crystal & space group & system & functional & result & observed \\
\hline
CrRu$_2$Rh$_6$ & C2/m & - & DFT-HSE06 & calculated band gap 0.00 eV & - \\
hexagonal CdSe & - & +2.25% shear strain between [11-20] and [0001] & TPSS & calculated smallest direct gap 0.743 eV & unstrained CdSe (P63mc): band gap 1.74 eV (300 K) \\